Computed values

amorphous indium zinc oxide (In:Zn = 1:2 in atomic ratio) with interstitial hydrogen, charge -1, as a hydroxyl whose O is bonded to Zn at 2.03 Å, Zn at 2.05 Å, In at 2.25 Å, with the next O 1.79 Å from H; DFT-r2SCAN (remark: a learned potential made the glass; this method's wavenumbers just missed their lab check); O-H stretching frequency in the harmonic approximation 3197 1/cm; r(O–H) 0.992 Å; net charge on H by Bader partitioning 0.62 e
amorphous indium gallium oxide (In:Ga = 3:1 in atomic ratio) with interstitial hydrogen, charge -1, as a hydroxyl whose O is bonded to In at 2.10 Å, In at 2.24 Å, with the next O 1.81 Å from H; DFT-r2SCAN (remark: a learned potential made the glass; this method's wavenumbers just missed their lab check); O-H stretching frequency in the harmonic approximation 3364 1/cm; r(O–H) 0.982 Å; net charge on H by Bader partitioning 0.59 e
H interstitial in amorphous InGaZnO$_4$, charge -1, as a hydroxyl whose O is bonded to Zn at 2.00 Å, In at 2.17 Å, with the next O 1.93 Å from H; DFT-r2SCAN (remark: a learned potential made the glass; this method's wavenumbers just missed their lab check); O-H stretching frequency in the harmonic approximation 3522 1/cm; r(O–H) 0.976 Å; net charge on H by Bader partitioning 0.60 e
hydrogen interstitial defect in amorphous In-Ga-Zn oxide of metal composition In:Ga:Zn = 1:2:1, charge +1, as a hydroxyl whose O is bonded to Ga at 1.88 Å, In at 2.11 Å, with the next O 1.61 Å from H; DFT-r2SCAN (remark: a learned potential made the glass; this method's wavenumbers just missed their lab check); O-H stretching frequency in the harmonic approximation 2904 1/cm; r(O–H) 1.005 Å; net charge on H by Bader partitioning 0.63 e
amorphous gallium zinc oxide (Ga:Zn = 1:1 in atomic ratio) with interstitial hydrogen, charge -1, as a hydroxyl whose O is bonded to Zn at 2.06 Å, Zn at 2.08 Å, Ga at 2.09 Å, with the next O 1.95 Å from H; DFT-r2SCAN (remark: a learned potential made the glass; this method's wavenumbers just missed their lab check); O-H stretching frequency in the harmonic approximation 3564 1/cm; r(O–H) 0.974 Å; net charge on H by Bader partitioning 0.60 e
hydrogen interstitial defect in amorphous In-Ga-Zn oxide of metal composition In:Ga:Zn = 2:1:1, charge -1, as a hydroxyl whose O is bonded to Ga at 1.91 Å, Zn at 2.15 Å, with the next O 1.73 Å from H; DFT-r2SCAN (remark: a learned potential made the glass; this method's wavenumbers just missed their lab check); O-H stretching frequency in the harmonic approximation 3404 1/cm; r(O–H) 0.977 Å; net charge on H by Bader partitioning 0.59 e
hydrogen interstitial defect in amorphous In-Ga-Zn oxide of metal composition In:Ga:Zn = 2:2:1, charge -1, as a hydroxyl whose O is bonded to Zn at 2.10 Å, In at 2.23 Å, Ga at 2.30 Å, with the next O 2.11 Å from H; DFT-r2SCAN (remark: a learned potential made the glass; this method's wavenumbers just missed their lab check); O-H stretching frequency in the harmonic approximation 3663 1/cm; r(O–H) 0.970 Å; net charge on H by Bader partitioning 0.58 e
amorphous indium gallium oxide (In:Ga = 1:5 in atomic ratio) with interstitial hydrogen, charge +1, as a hydroxyl whose O is bonded to Ga at 1.90 Å, Ga at 2.06 Å, with the next O 1.95 Å from H; DFT-r2SCAN (remark: a learned potential made the glass; this method's wavenumbers just missed their lab check); O-H stretching frequency in the harmonic approximation 3528 1/cm; r(O–H) 0.977 Å; net charge on H by Bader partitioning 0.63 e